Computed values

Formula	Symmetry	Theory	Result
SrCsAsSe<sub>4</sub>(3 1 0)	No. 19	r2SCAN+rVV10	specific surface energy 0.29 J/m2
tetragonal HgBeTe₂ (mercury beryllium telluride)	#122	r2SCAN	magnetic moment per atom 0.00 μB per atom
tantalum carbide	No. 194	r2SCAN+rVV10	average interband ε<sub>2</sub> from 800 to 2500 nm 35.7; mean absorption cross section per unit volume of a small sphere in water at wavelengths from 700 to 1350 nm 4.5 μm² per μm³; mean absorption cross section per unit volume of a small sphere in water at wavelengths from 400 to 700 nm 13.5 μm² per μm³
PdMg<sub>2</sub>H<sub>4</sub>	No. 15	r2SCAN	magnetic moment per atom 0.00 μB per atom